the palladium silicide PdSi (P4/nmm) was studied in MS1, where its DOS within ~0.2 eV of E$_F$ equals 0.235 states/eV per atom and its mean Fermi velocity ⟨v$_F$⟩ equals 7.243 10⁵ m/s.

SrMgPtGe2 (I-4m2) was studied in PET-MAD-S 1.6 (machine-learned potential), where its stiffness matrix element C44 equals 50.35 GPa, its Hill-averaged Poisson ratio equals 0.262, its aggregate compressional wave velocity V$_P$ equals 4.161 km/s, its shear sound speed (polycrystalline) equals 2.363 km/s and its Θ$_D$ (elastic) equals 285.8 K.

Within HSE06, the tantalum titanium indium boride TaTi$_2$InB (P4/mmm) is found to have a DOS within ~0.2 eV of E$_F$ of 0.493 states/eV per atom, a shear modulus (VRH average) of 97.71 GPa, a VRH Young's modulus of 243.2 GPa, a stiffness matrix element C11 of 318.4 GPa, a stiffness matrix element C12 of 64.95 GPa and a stiffness matrix element C13 of 73.79 GPa.

Within r²SCAN+SOC, NiCuIn4 (P4/mmm) is found to have a DOS within ~0.2 eV of E$_F$ of 0.343 states/eV per atom.

AlGa$_2$PAs$_2$ (Cm) was studied in BLYP, where its V/N equals 23.8 Å3/atom.

Within PBEsol+D3(BJ), zinc-blende CdS (shear strain of +6.75% between the [001] and [110] directions) is found to have a minimum optical phonon frequency ω$_{min}$ at the Γ point (imaginary modes negative) of 240.7 cm-1.

YK$_2$O$_6$Br (Fm-3m) was studied in PBEsol (remark: without LO-TO splitting), where its top zone-centre optical mode equals 730 cm-1.

Within r2SCAN, CsRbThPbS4 (P2/m) (remark: without LO-TO splitting) is found to have a top zone-centre optical mode of 289 cm-1.

Within r²SCAN+D3(BJ)-ATM, the yttrium aluminum nitride Y$_2$AlN$_3$ (Immm) is found to have a V/N of 12.6 Å3/atom.

Within HSE06, Ti$_6$AgGa intermetallic (P-6m2) (remark: doubtful: the average over energy may be far from the value at the Fermi level itself, and can even change the other way) is found to have a DOS within ~0.2 eV of E$_F$ of 1.055 states/eV per atom.

Ni2AgGe (P4/mmm) was studied in r2SCAN, where its calculated density equals 9.538 g/cm^3, its nearest-neighbor distance averaged over all atoms equals 2.576 Å, its cell parameter a equals 3.985 Å, its unit-cell edge length c equals 3.266 Å and its average nearest-neighbor distance at the 12-coordinate Ag site equals 2.657 Å.

Within M06-SX, K4HClBr2 (P2/m) is found to have a computed energy band gap of 5.02 eV.